Calculated properties

[PBEsol] Al₂O₃ [R3̄, no. 148], uniaxial strain ε = -1% along [0001]: static dielectric constant ε0 = 9 [experimental value: unstrained Al2O3 (R-3c): static permittivity 10 (substrate, at 10 GHz)]
[PBEsol] ScGaN₂ [P3m1, no. 156]: static dielectric constant ε0 = 13
[PBE+D3(BJ)] ScTaCl₈ [P2, no. 3]: static dielectric constant ε0 = 7
[PBE] KI [P6₃/mmc, no. 194], at 1 GPa: static dielectric constant ε0 = 5 [experimental value: KI (NaCl structure, Fm-3m) at ambient pressure: static permittivity 4.94]
[PBEsol] Zn₅S₃Se₂ [R3m, no. 160], at 3 GPa: static dielectric constant ε0 = 9
[PBE] HfSiC₂ [R3m, no. 160], uniaxial strain ε = +1% along [11̄00]: static dielectric constant ε0 = 17
[PBE] wurtzite GaN [P6₃mc, no. 186], +1.5% equibiaxial strain in (0001), other strain components zero: static dielectric constant ε0 = 11 [experimental value: unstrained GaN (hexagonal, P63mc): static permittivity 9 (298 K)]
[PBEsol] Li₂CdZnP₂ [R3m, no. 160], +2% (0001) biaxial strain (remark: doubtful): static dielectric constant ε0 = 19
[PBE] Na₄Cl₃Br [I4/mmm, no. 139], -0.75% (100) biaxial strain: static dielectric constant ε0 = 7
[PBEsol] SnSi5C6 [P3m1]: static dielectric constant ε0 = 11
[PBEsol] LuInGa₂O₆ [P3̄m1, no. 164]: static dielectric constant ε0 = 16
[PBE] B1 MgO, +1.6% equibiaxial strain in (111), other strain components zero: static dielectric constant ε0 = 12 [experimental value: unstrained MgO (cubic, Fm-3m): static permittivity 9.65 (298 K)]
[PBEsol] cubic GaP: static dielectric constant ε0 = 13 [experimental value: static permittivity 11.1 (zincblende, 298 K)]
[PBE] La₂O₂Te [I4/mmm, no. 139] (remark: doubtful): static dielectric constant ε0 = 23
[PBE] ScGaAlN₃ [Imm2, no. 44]: static dielectric constant ε0 = 79
[LDA] rock-salt AgBr: static dielectric constant ε0 = 13 [experimental value: static permittivity 12.2 (rock salt)]
[PBEsol] wurtzite ZnSe, +1.5% (0001) biaxial strain (remark: doubtful): static dielectric constant ε0 = 10 [experimental value: unstrained ZnSe (F-43m): static permittivity 9.2 (300 K)]
[PBEsol] CsRbCl2 [P-3m1], +3% biaxial strain in the (0001) plane, other dimensions held: static dielectric constant ε0 = 7
[PBEsol] β-Si₃N₄ [P6₃/m, no. 176], +2.4% (0001) biaxial strain: static dielectric constant ε0 = 8 [experimental value: unstrained Si3N4 (β, P63/m): static permittivity 9.12 (at 10 GHz)]
[PBEsol] InAl₃P₂As₂ [Pmm2, no. 25], +1.5% (010) biaxial strain (remark: doubtful): static dielectric constant ε0 = 12
[PBE] ScTaO₄ [I4̄m2, no. 119]: static dielectric constant ε0 = 38
[PBEsol] α-BeO, +1% (0001) biaxial strain: static dielectric constant ε0 = 7 [experimental value: unstrained BeO (P63mc): static permittivity 6.8 (ceramic, at 1 MHz)]
[PBEsol] CaI₂ [Pnnm, no. 58]: static dielectric constant ε0 = 8
[PBE] wurtzite CdS (remark: doubtful): static dielectric constant ε0 = 10 [experimental value: static permittivity 9.5 (single crystal, surface-wave substrate)]